Simulation summary

Q: What does RPBE give for Cu3Ga(001) (Pmmn) (remark: relaxed again to a volume 8% larger than its try's)?
A: The adsorption energy of H by RPBE is -0.05 eV, the adsorption energy of CH3 by RPBE is 1.11 eV and the adsorption energy of H less that of CH3 by RPBE is -1.16 eV.